First-principles data

YPt2ZnGa [#119]
functional: DFT (r2SCAN)
total DOS at the Fermi energy calculated with SOC: 0.44 per eV per atom